When sodium tetraiodoindate (NaInI4) (space group P21/c) is calculated with r2SCAN+rVV10, the magnetic moment per atom is 0.00 Bohr magnetons per atom.

We ran r2SCAN+rVV10 on RbMn2AlO6 (space group P-31c) and found that its G-modulus is 39 GPa and its Young's modulus is 100 GPa.